Simulation summary

1. 4H-carborundum [P6₃mc], Cᵢ–Ti_Si, 4H polytype, charge -1, spin 1/2, on the quasi-cubic site of Si, about Cs symmetry, nucleus: C with 4 Si at 1.83 to 1.90 Å, 2.61 Å from the atom with the most spin, mean of 2 alike: r2SCAN on HSE06 geometries (remark: in a test radical the isotropic part was over 25% off the all-electron value) isotropic ¹³C hyperfine coupling a 25.1 MHz, axial ¹³C hyperfine coupling b (A∥ = a + 2b) 2.35 MHz